Within HSEsol, Li2CaGeO4 in I-42m (+4.5% biaxial strain in the (001) plane) is found to have a theoretical minimum direct band gap of 5.809 eV.
C2Cs2Pd in P-3m1 was studied in DFT-PBEsol, where its theoretical band gap equals 1.60 eV.